Formula  Space group  Case  Functional  Remark  Result
Si2H6 on CH3-covered, Si-terminated NbSi2(10-12) (CH3 coverage 7.8 nm⁻²)  -  in-plane cell area 1.53 nm²  rev-vdW-DF2  the surface itself rearranges; an adsorbed state may be short-lived; it may split as it lands; may include a further rebuilding of the surface  longest Si-H bond length within the adsorbate 1.50 Å; Si-Si bond length within the adsorbate 2.35 Å
α-cristobalite SiO2(101) surface with 4.9 single silanol groups per nm²  -  N atom (in C12H31GaN3; bonded to 2 C and Ga) of reacted Ga(NEt2)3 (turned into C12H31GaN3 (with H from the slab, on O)), 0.61 nm⁻² coverage  r2SCAN+rVV10  other products may be lower  shortest bond length N-C 1.45 Å; longest bond length N-C 1.46 Å; bond length N-Ga 1.84 Å; height above the adsorbate-free surface's top heavy atom 2.6 Å
the reaction HCOO* → CO2* + H* on Ir(100)  -  -  harmonic transition-state theory on r2SCAN+rVV10//rev-vdW-DF2  the same calculation in rev-vdW-DF2 missed its lab check on barriers  log10 of the forward rate constant in s⁻¹ (200 °C) 5.8; log10 of the forward rate constant in s⁻¹ (300 °C) 7.0; log10 of the forward rate constant in s⁻¹ (400 °C) 7.8; log10 of the backward rate constant in s⁻¹ (300 °C, per site at unit coverages) 5.2
zincblende silicon carbide  -  substitutional Ni on the Si site, 3C polytype, charge 0, spin 1, about Cs symmetry, nucleus: Ni with 4 C at 1.95 to 1.96 Å, part of the defect and with the most spin  PBEsol on HSE06 geometries  not checked against measurements  quadrupole coupling eQVzz/h of ⁶¹Ni 33.1 MHz
cubic rhodium aluminide  Pm-3m  I interstitial, preferred site, I with 2 Al and 4 Rh as neighbors, host Al displaced from regular lattice positions  DFT (r2SCAN)  -  vibrational energy ħω of I in the fixed host (lowest of three modes) 24 meV; vibrational energy ħω of I in the fixed host (middle of three modes) 24 meV; vibrational energy ħω of I in the fixed host (highest of three modes) 32 meV
interstitial Ir in amorphous GeO2  -  charge +1 e, most stable site in each amorphous cell, cell-averaged  DFT (r2SCAN)  this method missed its lab check; a learned potential made the glass  distance from Ir to its nearest atom 2.00 Å
amorphous Ga-Zn oxide (Ga:Zn = 5:1)  -  Ga atom (with a share of the trapped electrons; neighbours O at 1.90, 1.96 and 1.99 Å; nearest metal Zn at 2.60 Å; 1.54 Å from the defect) at an O vacancy (charge 0; the missing O was bonded to 1 Ga and 2 Zn; nearest metals Ga at 1.5 Å, Zn at 1.6 Å, Zn at 2.5 Å, Ga at 3.2 Å and Ga at 3.5 Å)  HSE06 on r2SCAN geometries  such values missed their lab check; a learned potential made the glass  quadrupole coupling C_Q of ⁷¹Ga -27.7 MHz; field-gradient asymmetry η 0.05
rhombohedral indium gallium zinc oxide  R3m  B interstitial, ordered cell, q = +3, no phonon-electron scattering, isotropic average  r2SCAN + T-matrix and Boltzmann transport  this method missed its lab check on dopants that give free carriers; the defect's scattering is probably a little low; the real, disordered material conducts heat much less well  lattice thermal conductivity at 300 K (1e17 defects/cm³) 23.9 W/(m K); lattice thermal conductivity at 300 K (1e18 defects/cm³) 23.7 W/(m K); lattice thermal conductivity at 300 K (1e19 defects/cm³) 21.5 W/(m K); lattice thermal conductivity at 300 K (1e20 defects/cm³) 14.3 W/(m K)
perovskite-phase SrTiO3 with Bi occupying 4 of the Sr sites and Sc occupying 4 of the Ti sites in 8 formula units  -  one quasi-random supercell, σ = 0, SG Cc, pseudocubic setting a ≤ b ≤ c, one domain, 0 K, clamped (constant strain)  DFT (PBEsol)  the same calculation in r2SCAN+rVV10 missed its lab check; the cell is polar, so this may be a frozen ferroelectric's response; omits the quantum motion that keeps real SrTiO3 non-polar  permittivity between fields of ±1 MV/cm (along a) 54.0; polarization induced by 1 MV/cm (along a, in the stiffer sense) 4.59 μC/cm²; energy density stored at 1 MV/cm (along a, in the stiffer sense) 2.28 J/cm³; polarization induced by 1 MV/cm (along a, in the softer sense) 4.79 μC/cm²; energy density stored at 1 MV/cm (along a, in the softer sense) 2.43 J/cm³
amorphous In-Zn mixed oxide with a molar In-to-Zn ratio of 5:1  -  O atom (bonded to 4 In; 2.62 Å from the defect) at interstitial H (charge -1; as H on metal; nearest metals In at 1.9 Å, In at 2.0 Å, In at 2.8 Å, Zn at 3.0 Å and In at 3.2 Å)  LAK on r2SCAN geometries  such values missed their lab check; a learned potential made the glass; usually not the lowest form at this charge; includes a lasting rearrangement of the glass  quadrupole coupling C_Q of ¹⁷O 2.53 MHz
CH3CH2OH(ads) → CH2CH2OH(ads) + H(ads) on Ru(0001) at a CO precoverage of 9.8 nm⁻²  -  in-plane cell area 1.02 nm²  optB88-vdW//rev-vdW-DF2  not checked against measurements  reaction energy (each species adsorbed separately) 0.20 eV
SiHI2 on the Co/Si-terminated CoSi(100) surface at an initial Si adatom coverage of 13.7 nm⁻²  -  in-plane cell area 1.17 nm²  r2SCAN+rVV10//rev-vdW-DF2  the same calculation in rev-vdW-DF2 missed its lab check on clean surfaces; the slab's lower magnetic state isn't used  formation energy (against HI(g), SiH4(g) and H2(g)) -2.56 eV; change in adsorption energy from the clean surface (positive if weaker) 1.57 eV
aqueous cleavage of the Si-O bond of Si(OH)3-OSO2OH (a cluster model of SiO2 in sulfuric acid) by H3PO4 with H3O⁺  -  associative mechanism, 3 additional explicit waters, preformed etchant complex at 1 mol/L  LC-ωPBE-D3(BJ)/SMD//B3LYP-D4  this method missed its lab check  Gibbs energy barrier at 25 °C (largest rise from the reactants or any minimum reached first) 44.7 kJ/mol; log10 of the Eyring rate per bond in s⁻¹ (25 °C, 1 mol/L of preassociated etchant) 5.0
hydroxylated α-Al2O3(0001) with a bridging OH density of 15.3 nm⁻²  -  band of the Al-O stretch of OH bonded to two Al (mixed with the bend of OH bonded to two Al; 3 modes per cell) at the reacting site after the step O-H* + MoCl5 → O-MoCl4* + HCl, in-plane cell area of 1.4 nm²  rev-vdW-DF2  the product may have lower forms  mean length of the stretching bonds 1.797 Å
oxygen vacancy near the a-HfO2/a-SiO2 interface  -  1.3 Å into the amorphous HfO2 from interface 2, total charge 0, reaction: the O vacancy + H2 → 2 H on its cations  DFT (r2SCAN)  one path at one site in one model; only H's modes are counted; not checked against measurements  zero-point correction to the forward barrier (with hydrogen) -0.057 eV; zero-point correction to the forward barrier (with deuterium) -0.040 eV; zero-point correction to the reverse barrier (with hydrogen) -0.010 eV; zero-point correction to the reverse barrier (with deuterium) -0.007 eV; zero-point correction to the reaction energy (with hydrogen) -0.046 eV; zero-point correction to the reaction energy (with deuterium) -0.033 eV
h-boron nitride  -  complex formed by antisite N on the B sublattice and the H interstitial, expt. lattice, Q = 0, spin state S = 1/2, point symmetry ≈ Cs  r2SCAN on HSE06 geometries  -  net spin on all the B atoms 0.15 electrons; net spin on all the H atoms 0.01 electrons; net spin on all the N atoms 0.84 electrons
Si2Cl6* dissociation to SiCl2SiCl3* + Cl* on the (110) face of Si-terminated Mo3Si carrying 3.0 PF3 per nm²  -  in-plane cell area 1.35 nm²  optB88-vdW//rev-vdW-DF2  the same calculation in rev-vdW-DF2 missed its lab check on clean surfaces' barriers; the layer rearranges into a higher form than its reference, and a lower one may exist  activation barrier from the adsorbed reactant 0.42 eV
amorphous In-Zn mixed oxide with a molar In-to-Zn ratio of 1:2  -  Zn atom (neighbours O at 1.95, 1.96 and 1.98 Å; nearest metal Zn at 2.64 Å; 2.03 Å from the defect) at an O vacancy holding one H (charge 0; as H on metal; the missing O was bonded to 1 In and 3 Zn; nearest metals Zn at 2.0 Å, Zn at 2.3 Å, Zn at 2.3 Å, In at 2.4 Å and Zn at 2.7 Å)  LAK on r2SCAN geometries  not checked against measurements; a learned potential made the glass; it may ionize in a larger cell; the isotropic part lacks core polarization; this form is never the stable one in HSE06  isotropic ⁶⁷Zn hyperfine coupling 217 MHz; principal ⁶⁷Zn hyperfine value (smallest in size) 205 MHz; principal ⁶⁷Zn hyperfine value (middle in size) 209 MHz; principal ⁶⁷Zn hyperfine value (largest in size) 239 MHz
substrate-free Hf0.5Zr0.5O2 film 6 cation layers thick, cut parallel to the (001) plane of the monoclinic P21/c crystal  -  planes alternating Hf and Zr, 2×1 in-plane supercell, unpassivated, 1 Be substituting Hf plus 1 O vacancy per 53 Å² surface cell, dopants in the second cation layer from the lower-vacuum-level face of the undoped film  LDA on r2SCAN+rVV10 geometries  not checked against measurements  solution energy (taking up wurtzite BeO and giving off monoclinic HfO2) 1.651 eV per Be; change on doping in the vacuum-level step (face with the higher vacuum level before doping minus face with the lower vacuum level before doping) -0.45 eV
a single Zr adatom at a B step (with a triangular microfacet) of Pd(111)  -  -  RPBE  the adatom is metastable, as it's lower once it enters or rearranges the surface; the slab's magnetism may be an artefact  energy at the step's foot relative to the terrace -1.151 eV
initially bare Mo(110), then modified (added S: 1.2 per nm²)  -  recoil ejection of S from the surface, kick along the outward normal to the S atom, which has 4 S-Mo bonds to the surface and is outermost, 0.84 nm² cell at 0 K, one trajectory after a recoil of 6.759 eV  r2SCAN molecular dynamics  -  magnetic moment within the S's atomic spheres (at 8.59 fs) 0.00 μB; magnetic moment within the S's atomic spheres (at 18.82 fs) 0.00 μB; magnetic moment within the S's atomic spheres (at 32.4 fs) 0.52 μB; magnetic moment within the S's atomic spheres (at 47.91 fs) 0.76 μB; magnetic moment within the S's atomic spheres (at 72.15 fs) 0.91 μB; magnetic moment within the S's atomic spheres (at 101.88 fs) 0.97 μB
cubic carbon  Fd-3m  Rh substitutional, net charge -1 e  DFT (r2SCAN)  such values missed their lab check; the ground state's spin is unsure; one k-point can split like atoms by about 0.3 eV  initial-state C 1s binding-energy shift from the perfect crystal (one atom 1.8 Å from the defect's centre, the lower in value of 2 sorts there) -2.98 eV; initial-state C 1s binding-energy shift from the perfect crystal (one atom 1.8 Å from the defect's centre, the higher in value of 2 sorts there) -2.54 eV; initial-state C 1s binding-energy shift from the perfect crystal (mean over 2 atoms 1.9 Å from the defect's centre) -1.64 eV; initial-state C 1s binding-energy shift from the perfect crystal (mean over 2 atoms 2.4 Å from the defect's centre, the lower in value of 2 sorts there) -0.82 eV; initial-state C 1s binding-energy shift from the perfect crystal (mean over 2 atoms 2.4 Å from the defect's centre, the higher in value of 2 sorts there) -0.75 eV; initial-state C 1s binding-energy shift from the perfect crystal (one atom 2.6 Å from the defect's centre, the lower in value of 2 sorts there) -1.14 eV
monoclinic hafnium oxide  P21/c  complex formed by substitutional Sn on the Hf site and the Cu interstitial, charge -1, atom: O with 2 Hf at 1.97 to 2.10 Å and 1 Sn at 2.22 Å, 2.2 Å from the defect  r2SCAN ΔSCF  such values missed their lab check  core-level O 1s binding-energy shift (relative to the same site in the perfect crystal) -0.82 eV; core-level O 1s binding-energy shift (relative to the mean over O's sites in the perfect crystal) -1.06 eV; initial-state part of the O 1s shift (relative to the same site in the perfect crystal) -0.54 eV; final-state (screening) part of the O 1s shift (relative to the same site in the perfect crystal) -0.28 eV
aqueous reaction of water with the SiO2 model cluster Si(OSiH3)F2-OSiH3 that breaks the Si–O bond  -  1 M etchant, no further explicit water, associative pathway, an alternative to the lowest one found  PBE0-D3(BJ)/SMD//B3LYP-D4  this method missed its lab check  Gibbs energy barrier at 25 °C (largest rise from the reactants or any minimum reached first) 123.8 kJ/mol
amorphous Ga-Zn mixed oxide with a molar Ga-to-Zn ratio of 2:1  -  O atom (neighbours Ga at 1.86 Å (which has 4 O), Ga at 1.98 Å (5 O), Ga at 2.00 Å (4 O), Ga at 2.14 Å (4 O); 3.1 Å from the defect) at an O vacancy (charge +1; the missing O was bonded to 2 Ga and 1 Zn; nearest metals Ga at 1.7 Å, Zn at 2.3 Å, Ga at 3.1 Å, Ga at 3.3 Å and Ga at 3.4 Å)  LAK on r2SCAN geometries  a learned potential made the glass; it may ionize in a larger cell; this form is never the stable one in HSE06  net s spin on the atom (in its PAW sphere) 0.007 electrons; net p spin on the atom (in its PAW sphere) 0.043 electrons
single Fe atom adsorbed on the bare (001) surface of W2N in the tetragonal β-Mo2N structure  -  -  rev-vdW-DF2  the same calculation in r2SCAN+rVV10 missed its lab check on metal adatoms; the adatom is metastable, as it's lower once it enters or rearranges the surface; the surface is metastable, as it has a lower form  adsorption energy from the free atom (negative if bound) -4.285 eV
gallium arsenide  -  complex formed by substitutional Te on the As site and substitutional Zn on the Ga site, charge 0, atom: Te with 3 Ga at 2.65 Å and 1 Zn at 2.68 Å, part of the defect  HSE06 ΔSCF on r2SCAN geometries  such values missed their lab check, which had only other elements; one k-point can split like atoms by about 0.3 eV  core-level Te 3d binding-energy shift (relative to Te on As's site at charge +1) -0.45 eV
isolated Pd(ads) at step B (triangular microfacet) of Cu(111)  -  -  RPBE  the same calculation in r2SCAN+rVV10 missed its lab check on barriers  hopping barrier on the upper terrace 0.039 eV; hopping barrier along the step's foot 0.346 eV; barrier for descending the step by a hop, from its upper edge 0.622 eV; Ehrlich-Schwoebel barrier by a hop (descent saddle less terrace saddle) 0.542 eV; barrier for descending the step by exchange, from its upper edge 0.119 eV; Ehrlich-Schwoebel barrier by exchange (descent saddle less terrace saddle) 0.039 eV
amorphous Ga-Zn mixed oxide with a molar Ga-to-Zn ratio of 1:5  -  Zn atom (bonded to 4 O; 3.56 Å from the defect) at interstitial H (charge -1; as H on metal; nearest metals Zn at 1.7 Å, Zn at 1.8 Å, Zn at 2.8 Å, Zn at 3.3 Å and Zn at 3.4 Å)  HSE06 on r2SCAN geometries  such values missed their lab check; a learned potential made the glass; usually not the lowest form at this charge  quadrupole coupling C_Q of ⁶⁷Zn 26.4 MHz
In2O3 (Ia-3) with I on 2.08% of the O sites (9.5×10²⁰ cm⁻³)  -  periodic array of neutral dopants, at the undoped r2SCAN lattice, no spin-orbit coupling  HSE06 on r2SCAN geometries  not checked against measurements  shift of the valence band edge on doping (aligned at the host's cores) -0.047 eV; spectral weight kept by the valence band edge 92 %; share of the valence band edge on I 3.4 %; shift of the conduction band edge on doping (aligned at the host's cores) -0.077 eV; spectral weight kept by the conduction band edge 96 %; share of the conduction band edge on I 1.5 %
amorphous InGaZnO_x (In/Ga/Zn molar ratio 1/4/1)  -  O atom (bonded to 1 In, 2 Ga and 1 Zn at 1.87 to 2.18 Å), quenched sample no. 7, free of defects  DFT (r2SCAN)  such values missed their lab check; a learned potential made the glass  quadrupole coupling C_Q of ¹⁷O -2.11 MHz; field-gradient asymmetry η 0.78
clean Co(0001)  -  reaction OMe* → H2C=O* + H* (ligand's decomposition on a metal; following MeOH → OMe* + H), A = 0.84 nm² per surface cell  r2SCAN+rVV10  -  Bader charge of the reacting C atom at the transition state 0.50 e; Bader charge of the reacting O atom at the transition state -1.15 e; Bader charge of the reacting H atom at the transition state -0.12 e